Computed values

formula	symmetry	theory	result
CsNa3P4O12·4H2O	Imm2	DFT (r2SCAN)	11 component of the elastic stiffness tensor in Voigt notation 74.1 GPa; 12 component of the elastic stiffness tensor in Voigt notation 18.7 GPa; 13 component of the elastic stiffness tensor in Voigt notation 16.9 GPa; 22 component of the elastic stiffness tensor in Voigt notation 64.5 GPa; 23 component of the elastic stiffness tensor in Voigt notation 14.2 GPa; 33 component of the elastic stiffness tensor in Voigt notation 42.9 GPa
TlBa3RhO6 (thallium barium rhodium oxide)	R-3c	DFT (r2SCAN)	r2SCAN-calculated gap in the absence of spin-orbit effects 0.99 eV